DFT results

formula	space group	theory	volume per atom [Å³/atom]
NiCu2NaCl6	No. 2	r²SCAN+U	21.6
CrP2O7	No. 15	r²SCAN+U	11.4
PuK2Cs2O6	No. 12	r2SCAN	21.9
V2GdLaO8	No. 119	r2SCAN	14.5